crystal; theory; remark; activation barrier relative to the adsorbed reactant [eV]
the reaction CH3N(CH)CH2* → CH3NCH* + CH2* on Cu(111); optB88-vdW//rev-vdW-DF2; the same calculation in rev-vdW-DF2 missed its lab check; 1.39